Computed values

HSE06+D3(BJ) run on Ti2Mo3S10 (Cm), sheet, 1-layer (remark: doubtful: the gap is so narrow that the bands may be crossed or inverted) finished: calculated energy gap = 0.1 eV